Computed values

Crystal  System  Theory  Remark  Thermodynamic transition level ε(+7/+6) relative to the valence band maximum of amorphous In2O3 [eV]
N_O point defect close to the interface of amorphous HfO2 on amorphous In2O3  in the amorphous In2O3, 2.3 Å away from interface 1  HSE06  one site in one model; a metastable level; the glass itself may hold the carrier; includes a wider rearrangement of the stack; an unsure charge correction; its depth differs with its charge; this method missed its lab check  1.26